Relaxed structures from a DFT study of the etch step (*Ge)GeCl3 + Br(g) → *Ge• + GeBrCl3(g) (Br• breaking the last Ge-Ge back bond; once the site has reacted with 2 Cl2) on Ge(100)-(2×1), with one Cl on each dimer atom

They can include metastable forms and reference structures, such as a clean host or a free molecule. Learned potentials proposed many of the starting structures, and made any amorphous part.

A slab (1 Br, 12 Cl, 56 Ge and 16 H atoms, net moment 1 μB), relaxed in r2SCAN+rVV10 with the first 32 atoms held:
85
Lattice="11.3135 0 0 0 11.3135 0 0 0 30" pbc="T T F"
H 3.676 0.848 6.005
H 9.331 0.846 6
H 4.809 1.98 6.005
H 10.467 1.982 6
H 0.846 3.674 6
H 6.505 3.676 6.005
H 1.982 4.811 6
H 7.637 4.809 6.005
H 3.674 6.503 6
H 9.333 6.505 6.005
H 4.811 7.639 6
H 10.465 7.637 6.005
H 0.848 9.333 6.005
H 6.503 9.331 6
H 1.98 10.465 6.005
H 7.639 10.467 6
Ge 2.828 0 6.937
Ge 8.485 0 6.937
Ge 0 2.828 6.937
Ge 5.657 2.828 6.937
Ge 2.828 5.657 6.937
Ge 8.485 5.657 6.937
Ge 0 8.485 6.937
Ge 5.657 8.485 6.937
Ge 1.414 1.414 8.351
Ge 7.071 1.414 8.351
Ge 4.243 4.243 8.351
Ge 9.899 4.243 8.351
Ge 1.414 7.071 8.351
Ge 7.071 7.071 8.351
Ge 4.243 9.899 8.351
Ge 9.899 9.899 8.351
Ge 2.817 2.83 9.744
Ge 11.259 5.669 9.745
Ge 11.307 0.019 9.752
Ge 8.509 2.821 9.765
Ge 5.651 5.684 9.76
Ge 2.884 8.457 9.757
Ge 8.46 8.482 9.755
Ge 5.677 11.295 9.787
Ge 4.28 1.468 11.145
Ge 1.313 4.199 11.111
Ge 7.118 4.303 11.117
Ge 1.472 9.922 11.064
Ge 9.889 1.398 11.228
Ge 9.85 7.084 11.174
Ge 7.049 9.812 11.246
Ge 4.287 7.073 11.265
Ge 0.036 8.532 12.419
Ge 5.739 2.92 12.52
Ge 2.704 5.629 12.457
Ge 2.892 11.304 12.481
Ge 8.488 11.233 12.616
Ge 11.306 2.809 12.676
Ge 8.438 5.669 12.653
Ge 5.71 8.429 12.851
Ge 4.032 4.148 13.834
Ge 7.012 1.356 13.913
Ge 1.383 7.115 13.873
Ge 1.477 1.324 13.967
Ge 10.049 9.9 13.972
Ge 9.895 4.303 14.057
Ge 4.219 9.954 14.08
Ge 7.22 7.054 14.368
Ge 3.304 2.294 15.225
Ge 2.318 8.938 15.202
Ge 5.124 0.579 15.287
Ge 8.364 2.814 15.268
Cl 4.208 5.86 15.252
Ge 10.946 6.164 15.261
Ge 9.286 8.05 15.32
Ge 0.63 10.779 15.267
Cl 6.597 3.7 16.231
Cl 9.399 1.791 16.828
Ge 6.546 6.562 16.792
Cl 6.174 8.703 17.003
Cl 2.907 2.976 17.209
Cl 0.426 5.558 17.157
Cl 2.689 8.374 17.234
Cl 9.55 9.055 17.246
Cl 0.711 0.019 17.346
Cl 5.638 0.448 17.362
Cl 8.451 6.028 17.707
Cl 5.205 5.805 18.295
Br 8.308 10.176 19.62

A molecule (1 Br, 3 Cl and 1 Ge atoms), relaxed in r2SCAN+rVV10:
5
pbc="F F F"
Ge 0.772 0.237 -1.302
Cl -0.554 2.005 -0.693
Cl 2.412 0.542 0.105
Cl -1.439 -2.406 1.352
Br -1.191 -0.379 0.538

A molecule (1 Br, 3 Cl and 1 Ge atoms), relaxed in r2SCAN+rVV10:
5
pbc="F F F"
Ge 0.011 0.011 -0.011
Cl 1.237 1.239 1.205
Cl 1.248 -1.19 -1.242
Cl -1.195 1.244 -1.241
Br -1.3 -1.304 1.289

A slab (1 Br, 12 Cl, 56 Ge and 16 H atoms, net moment 1 μB), relaxed in r2SCAN+rVV10 with the first 32 atoms held:
85
Lattice="11.3135 0 0 0 11.3135 0 0 0 30" pbc="T T F"
H 3.676 0.848 6.005
H 9.331 0.846 6
H 4.809 1.98 6.005
H 10.467 1.982 6
H 0.846 3.674 6
H 6.505 3.676 6.005
H 1.982 4.811 6
H 7.637 4.809 6.005
H 3.674 6.503 6
H 9.333 6.505 6.005
H 4.811 7.639 6
H 10.465 7.637 6.005
H 0.848 9.333 6.005
H 6.503 9.331 6
H 1.98 10.465 6.005
H 7.639 10.467 6
Ge 2.828 0 6.937
Ge 8.485 0 6.937
Ge 0 2.828 6.937
Ge 5.657 2.828 6.937
Ge 2.828 5.657 6.937
Ge 8.485 5.657 6.937
Ge 0 8.485 6.937
Ge 5.657 8.485 6.937
Ge 1.414 1.414 8.351
Ge 7.071 1.414 8.351
Ge 4.243 4.243 8.351
Ge 9.899 4.243 8.351
Ge 1.414 7.071 8.351
Ge 7.071 7.071 8.351
Ge 4.243 9.899 8.351
Ge 9.899 9.899 8.351
Ge 2.817 2.83 9.744
Ge 11.258 5.67 9.746
Ge 11.307 0.019 9.751
Ge 8.509 2.821 9.765
Ge 5.651 5.683 9.76
Ge 2.883 8.458 9.758
Ge 8.461 8.481 9.755
Ge 5.677 11.295 9.787
Ge 4.28 1.469 11.144
Ge 1.313 4.199 11.111
Ge 7.119 4.303 11.118
Ge 1.469 9.921 11.065
Ge 9.889 1.396 11.226
Ge 9.851 7.086 11.177
Ge 7.05 9.811 11.246
Ge 4.289 7.073 11.264
Ge 0.034 8.536 12.426
Ge 5.738 2.92 12.518
Ge 2.706 5.629 12.455
Ge 2.89 11.306 12.479
Ge 8.488 11.232 12.615
Ge 11.306 2.807 12.674
Ge 8.437 5.669 12.655
Ge 5.712 8.429 12.852
Ge 4.034 4.15 13.834
Ge 7.01 1.354 13.91
Ge 1.387 7.116 13.871
Ge 1.477 1.325 13.968
Ge 10.049 9.905 13.98
Ge 9.893 4.297 14.054
Ge 4.218 9.956 14.074
Ge 7.223 7.055 14.375
Ge 3.305 2.296 15.225
Cl 4.214 5.863 15.249
Ge 2.321 8.939 15.202
Ge 5.122 0.578 15.282
Ge 8.36 2.813 15.267
Ge 10.954 6.154 15.252
Ge 9.299 8.043 15.318
Ge 0.633 10.781 15.271
Cl 6.586 3.697 16.22
Cl 9.39 1.79 16.829
Ge 6.564 6.562 16.803
Cl 6.239 8.707 17.039
Cl 0.44 5.557 17.148
Cl 2.918 2.974 17.211
Cl 2.715 8.382 17.232
Cl 0.712 0.028 17.347
Cl 9.635 8.978 17.269
Cl 5.631 0.444 17.357
Cl 8.462 5.982 17.701
Cl 5.209 5.814 18.296
Br 8.448 10.375 19.514

A slab (1 Br, 12 Cl, 56 Ge and 16 H atoms, net moment 1 μB), relaxed in r2SCAN+rVV10 with the first 32 atoms held:
85
Lattice="11.3135 0 0 0 11.3135 0 0 0 30" pbc="T T F"
H 3.676 0.848 6.005
H 9.331 0.846 6
H 4.809 1.98 6.005
H 10.467 1.982 6
H 0.846 3.674 6
H 6.505 3.676 6.005
H 1.982 4.811 6
H 7.637 4.809 6.005
H 3.674 6.503 6
H 9.333 6.505 6.005
H 4.811 7.639 6
H 10.465 7.637 6.005
H 0.848 9.333 6.005
H 6.503 9.331 6
H 1.98 10.465 6.005
H 7.639 10.467 6
Ge 2.828 0 6.937
Ge 8.485 0 6.937
Ge 0 2.828 6.937
Ge 5.657 2.828 6.937
Ge 2.828 5.657 6.937
Ge 8.485 5.657 6.937
Ge 0 8.485 6.937
Ge 5.657 8.485 6.937
Ge 1.414 1.414 8.351
Ge 7.071 1.414 8.351
Ge 4.243 4.243 8.351
Ge 9.899 4.243 8.351
Ge 1.414 7.071 8.351
Ge 7.071 7.071 8.351
Ge 4.243 9.899 8.351
Ge 9.899 9.899 8.351
Ge 2.817 2.83 9.745
Ge 11.259 5.669 9.745
Ge 11.307 0.02 9.753
Ge 8.509 2.822 9.765
Ge 5.651 5.681 9.761
Ge 2.885 8.457 9.755
Ge 8.46 8.483 9.753
Ge 5.677 11.296 9.788
Ge 4.279 1.467 11.147
Ge 1.313 4.199 11.111
Ge 7.119 4.302 11.122
Ge 1.472 9.919 11.06
Ge 9.887 1.4 11.23
Ge 9.85 7.087 11.171
Ge 7.048 9.813 11.246
Ge 4.288 7.072 11.264
Ge 0.04 8.53 12.415
Ge 5.741 2.915 12.525
Ge 2.704 5.629 12.456
Ge 2.888 11.303 12.481
Ge 8.491 11.23 12.617
Ge 11.304 2.813 12.678
Ge 8.434 5.68 12.651
Ge 5.713 8.425 12.85
Ge 4.034 4.15 13.833
Ge 7.024 1.357 13.923
Ge 1.381 7.113 13.872
Ge 1.469 1.319 13.969
Ge 10.052 9.891 13.963
Ge 9.896 4.322 14.051
Ge 4.217 9.946 14.076
Ge 7.227 7.065 14.373
Ge 3.295 2.299 15.22
Ge 2.314 8.935 15.2
Ge 5.118 0.575 15.273
Ge 8.371 2.833 15.262
Cl 4.202 5.853 15.26
Ge 10.939 6.18 15.268
Ge 9.286 8.068 15.335
Ge 0.623 10.771 15.267
Cl 6.602 3.674 16.26
Cl 9.451 1.809 16.789
Ge 6.534 6.561 16.789
Cl 6.126 8.697 17.002
Cl 2.891 2.978 17.202
Cl 0.419 5.556 17.158
Cl 2.672 8.364 17.233
Cl 9.429 9.081 17.234
Cl 5.485 0.454 17.409
Cl 0.699 11.305 17.351
Cl 8.441 6.023 17.702
Cl 5.203 5.794 18.299
Br 7.535 0.028 19.486

A slab (9 Cl, 55 Ge and 16 H atoms), relaxed in r2SCAN+rVV10 with the first 32 atoms held:
80
Lattice="11.3135 0 0 0 11.3135 0 0 0 30" pbc="T T F"
H 3.676 0.848 6.005
H 9.331 0.846 6
H 4.809 1.98 6.005
H 10.467 1.982 6
H 0.846 3.674 6
H 6.505 3.676 6.005
H 1.982 4.811 6
H 7.637 4.809 6.005
H 3.674 6.503 6
H 9.333 6.505 6.005
H 4.811 7.639 6
H 10.465 7.637 6.005
H 0.848 9.333 6.005
H 6.503 9.331 6
H 1.98 10.465 6.005
H 7.639 10.467 6
Ge 2.828 0 6.937
Ge 8.485 0 6.937
Ge 0 2.828 6.937
Ge 5.657 2.828 6.937
Ge 2.828 5.657 6.937
Ge 8.485 5.657 6.937
Ge 0 8.485 6.937
Ge 5.657 8.485 6.937
Ge 1.414 1.414 8.351
Ge 7.071 1.414 8.351
Ge 4.243 4.243 8.351
Ge 9.899 4.243 8.351
Ge 1.414 7.071 8.351
Ge 7.071 7.071 8.351
Ge 4.243 9.899 8.351
Ge 9.899 9.899 8.351
Ge 5.673 0 9.752
Ge 11.301 0.012 9.766
Ge 2.822 2.836 9.752
Ge 8.513 2.799 9.768
Ge 0.006 5.637 9.753
Ge 5.637 5.676 9.752
Ge 2.848 8.465 9.763
Ge 8.478 8.494 9.751
Ge 4.25 1.426 11.128
Ge 7.066 4.24 11.09
Ge 9.89 7.064 11.12
Ge 1.418 9.895 11.118
Ge 1.394 4.209 11.199
Ge 4.248 7.063 11.241
Ge 7.108 9.93 11.192
Ge 9.913 1.402 11.265
Ge 2.826 0.012 12.499
Ge 5.667 2.864 12.512
Ge 8.459 5.635 12.496
Ge 11.302 8.484 12.496
Ge 2.784 5.619 12.628
Ge 5.689 8.545 12.61
Ge 0.032 2.804 12.712
Ge 8.508 11.285 12.715
Ge 7.187 7.148 13.946
Ge 6.992 1.44 13.996
Ge 4.187 4.143 13.992
Ge 9.872 4.316 13.992
Ge 1.359 7.086 13.973
Ge 4.226 9.953 13.976
Ge 1.478 1.319 14.098
Ge 9.99 9.828 14.095
Cl 5.516 5.897 15.02
Ge 2.428 8.882 15.21
Ge 5.165 0.475 15.305
Ge 3.382 2.251 15.333
Ge 8.426 2.889 15.337
Ge 10.834 6.145 15.298
Ge 9.054 7.926 15.33
Ge 0.655 10.65 15.342
Cl 9.757 1.569 16.414
Cl 7.418 3.949 16.917
Cl 3.073 8.23 17.16
Cl 0.054 5.522 17.287
Cl 8.479 8.401 17.342
Cl 5.79 11.245 17.291
Cl 2.888 2.788 17.352
Cl 0.488 10.792 17.493

A slab (1 Br, 12 Cl, 56 Ge and 16 H atoms, net moment 1 μB), relaxed in r2SCAN+rVV10 with the first 32 atoms held:
85
Lattice="11.3135 0 0 0 11.3135 0 0 0 27.5" pbc="T T F"
H 3.676 0.848 6.005
H 9.331 0.846 6
H 4.809 1.98 6.005
H 10.467 1.982 6
H 0.846 3.674 6
H 6.505 3.676 6.005
H 1.982 4.811 6
H 7.637 4.809 6.005
H 3.674 6.503 6
H 9.333 6.505 6.005
H 4.811 7.639 6
H 10.465 7.637 6.005
H 0.848 9.333 6.005
H 6.503 9.331 6
H 1.98 10.465 6.005
H 7.639 10.467 6
Ge 2.828 0 6.937
Ge 8.485 0 6.937
Ge 0 2.828 6.937
Ge 5.657 2.828 6.937
Ge 2.828 5.657 6.937
Ge 8.485 5.657 6.937
Ge 0 8.485 6.937
Ge 5.657 8.485 6.937
Ge 1.414 1.414 8.351
Ge 7.071 1.414 8.351
Ge 4.243 4.243 8.351
Ge 9.899 4.243 8.351
Ge 1.414 7.071 8.351
Ge 7.071 7.071 8.351
Ge 4.243 9.899 8.351
Ge 9.899 9.899 8.351
Ge 2.817 2.83 9.744
Ge 11.258 5.67 9.746
Ge 11.307 0.019 9.751
Ge 8.509 2.821 9.765
Ge 5.651 5.683 9.76
Ge 2.883 8.458 9.758
Ge 8.461 8.481 9.755
Ge 5.677 11.295 9.787
Ge 4.28 1.469 11.144
Ge 1.313 4.199 11.11
Ge 7.119 4.303 11.118
Ge 1.469 9.921 11.065
Ge 9.889 1.396 11.226
Ge 9.851 7.085 11.177
Ge 7.05 9.811 11.246
Ge 4.289 7.073 11.264
Ge 0.034 8.535 12.426
Ge 5.738 2.92 12.519
Ge 2.706 5.629 12.454
Ge 2.89 11.306 12.478
Ge 8.488 11.232 12.616
Ge 11.306 2.807 12.674
Ge 8.437 5.669 12.656
Ge 5.712 8.429 12.852
Ge 4.034 4.15 13.834
Ge 7.01 1.355 13.91
Ge 1.387 7.116 13.871
Ge 1.477 1.325 13.967
Ge 10.049 9.904 13.979
Ge 9.893 4.297 14.055
Ge 4.218 9.956 14.074
Ge 7.223 7.056 14.375
Ge 3.305 2.296 15.224
Cl 4.214 5.863 15.248
Ge 2.321 8.938 15.202
Ge 5.121 0.578 15.282
Ge 8.36 2.812 15.268
Ge 10.954 6.154 15.252
Ge 9.298 8.043 15.319
Ge 0.633 10.78 15.271
Cl 6.587 3.697 16.221
Cl 9.393 1.793 16.831
Ge 6.563 6.562 16.802
Cl 6.236 8.707 17.041
Cl 0.439 5.558 17.148
Cl 2.916 2.974 17.21
Cl 2.714 8.382 17.232
Cl 0.714 0.028 17.347
Cl 9.63 8.985 17.267
Cl 5.629 0.445 17.357
Cl 8.462 5.985 17.702
Cl 5.209 5.812 18.295
Br 8.445 10.415 19.502

A slab (1 Br, 12 Cl, 56 Ge and 16 H atoms, net moment 1 μB), relaxed in r2SCAN+rVV10 with the first 32 atoms held:
85
Lattice="11.3135 0 0 0 11.3135 0 0 0 27.5" pbc="T T F"
H 3.676 0.848 6.005
H 9.331 0.846 6
H 4.809 1.98 6.005
H 10.467 1.982 6
H 0.846 3.674 6
H 6.505 3.676 6.005
H 1.982 4.811 6
H 7.637 4.809 6.005
H 3.674 6.503 6
H 9.333 6.505 6.005
H 4.811 7.639 6
H 10.465 7.637 6.005
H 0.848 9.333 6.005
H 6.503 9.331 6
H 1.98 10.465 6.005
H 7.639 10.467 6
Ge 2.828 0 6.937
Ge 8.485 0 6.937
Ge 0 2.828 6.937
Ge 5.657 2.828 6.937
Ge 2.828 5.657 6.937
Ge 8.485 5.657 6.937
Ge 0 8.485 6.937
Ge 5.657 8.485 6.937
Ge 1.414 1.414 8.351
Ge 7.071 1.414 8.351
Ge 4.243 4.243 8.351
Ge 9.899 4.243 8.351
Ge 1.414 7.071 8.351
Ge 7.071 7.071 8.351
Ge 4.243 9.899 8.351
Ge 9.899 9.899 8.351
Ge 2.817 2.83 9.744
Ge 11.259 5.669 9.745
Ge 11.307 0.019 9.752
Ge 8.509 2.821 9.765
Ge 5.651 5.684 9.76
Ge 2.884 8.457 9.757
Ge 8.46 8.482 9.755
Ge 5.677 11.295 9.787
Ge 4.28 1.468 11.145
Ge 1.313 4.199 11.111
Ge 7.118 4.303 11.117
Ge 1.472 9.922 11.064
Ge 9.889 1.398 11.228
Ge 9.85 7.084 11.174
Ge 7.049 9.812 11.246
Ge 4.287 7.073 11.265
Ge 0.036 8.532 12.419
Ge 5.739 2.92 12.52
Ge 2.704 5.629 12.457
Ge 2.892 11.304 12.481
Ge 8.488 11.233 12.616
Ge 11.306 2.809 12.676
Ge 8.438 5.669 12.653
Ge 5.71 8.429 12.851
Ge 4.032 4.148 13.834
Ge 7.012 1.356 13.913
Ge 1.383 7.115 13.873
Ge 1.477 1.324 13.967
Ge 10.049 9.9 13.972
Ge 9.895 4.303 14.057
Ge 4.219 9.954 14.08
Ge 7.22 7.054 14.368
Ge 3.304 2.294 15.225
Ge 2.318 8.938 15.202
Ge 5.125 0.579 15.287
Ge 8.364 2.814 15.268
Cl 4.208 5.86 15.252
Ge 10.946 6.164 15.261
Ge 9.286 8.05 15.32
Ge 0.63 10.779 15.267
Cl 6.597 3.7 16.231
Cl 9.399 1.791 16.828
Ge 6.546 6.562 16.792
Cl 6.174 8.703 17.002
Cl 2.907 2.976 17.209
Cl 0.426 5.558 17.157
Cl 2.689 8.374 17.234
Cl 9.55 9.055 17.246
Cl 0.711 0.019 17.346
Cl 5.638 0.448 17.362
Cl 8.451 6.028 17.707
Cl 5.205 5.805 18.295
Br 8.308 10.175 19.62

A slab (1 Br, 12 Cl, 56 Ge and 16 H atoms, net moment 1 μB), relaxed in r2SCAN+rVV10 with the first 32 atoms held:
85
Lattice="11.3135 0 0 0 11.3135 0 0 0 27.5" pbc="T T F"
H 3.676 0.848 6.005
H 9.331 0.846 6
H 4.809 1.98 6.005
H 10.467 1.982 6
H 0.846 3.674 6
H 6.505 3.676 6.005
H 1.982 4.811 6
H 7.637 4.809 6.005
H 3.674 6.503 6
H 9.333 6.505 6.005
H 4.811 7.639 6
H 10.465 7.637 6.005
H 0.848 9.333 6.005
H 6.503 9.331 6
H 1.98 10.465 6.005
H 7.639 10.467 6
Ge 2.828 0 6.937
Ge 8.485 0 6.937
Ge 0 2.828 6.937
Ge 5.657 2.828 6.937
Ge 2.828 5.657 6.937
Ge 8.485 5.657 6.937
Ge 0 8.485 6.937
Ge 5.657 8.485 6.937
Ge 1.414 1.414 8.351
Ge 7.071 1.414 8.351
Ge 4.243 4.243 8.351
Ge 9.899 4.243 8.351
Ge 1.414 7.071 8.351
Ge 7.071 7.071 8.351
Ge 4.243 9.899 8.351
Ge 9.899 9.899 8.351
Ge 2.817 2.829 9.745
Ge 11.26 5.668 9.745
Ge 11.308 0.02 9.752
Ge 8.509 2.821 9.766
Ge 5.65 5.683 9.76
Ge 2.883 8.457 9.757
Ge 8.461 8.482 9.753
Ge 5.677 11.295 9.788
Ge 4.28 1.468 11.147
Ge 1.314 4.198 11.113
Ge 7.118 4.305 11.119
Ge 1.471 9.92 11.062
Ge 9.89 1.399 11.229
Ge 9.853 7.087 11.171
Ge 7.049 9.811 11.246
Ge 4.286 7.07 11.264
Ge 0.038 8.531 12.419
Ge 5.74 2.92 12.522
Ge 2.704 5.628 12.46
Ge 2.887 11.304 12.481
Ge 8.438 5.677 12.649
Ge 8.492 11.23 12.613
Ge 11.306 2.812 12.68
Ge 5.708 8.426 12.849
Ge 4.032 4.146 13.839
Ge 7.016 1.353 13.909
Ge 1.382 7.115 13.875
Ge 1.474 1.322 13.973
Ge 10.049 9.892 13.967
Ge 9.897 4.319 14.055
Ge 4.217 9.953 14.075
Ge 7.232 7.066 14.371
Ge 3.306 2.287 15.227
Ge 2.318 8.936 15.203
Ge 5.129 0.574 15.279
Ge 8.37 2.821 15.255
Cl 4.199 5.857 15.264
Ge 10.943 6.178 15.271
Ge 9.288 8.067 15.344
Ge 0.624 10.771 15.265
Cl 6.587 3.677 16.231
Cl 9.426 1.819 16.816
Ge 6.544 6.475 16.782
Cl 6.12 8.645 17.001
Cl 2.914 2.952 17.217
Cl 0.438 5.551 17.155
Cl 2.681 8.375 17.238
Cl 9.414 9.066 17.251
Cl 0.686 11.302 17.35
Cl 5.635 0.415 17.354
Cl 8.458 5.989 17.701
Cl 5.212 5.752 18.307
Br 6.551 9.153 19.824
